Simulation summary

According to r2SCAN, interstitial H near the interface of amorphous Al2O3 on β-Ga2O3(-201) (on the a-Al₂O₃ side, 5.3 Å from interface 1, bonds: 1 O at charge +1, 2 Al at charge -1) (remark: one site in one model; a metastable level in HSE06; the same calculation in HSE06 missed its lab check) has a thermodynamic transition level ε(0/-1) relative to the β-Ga₂O₃ VBM of 1.67 eV.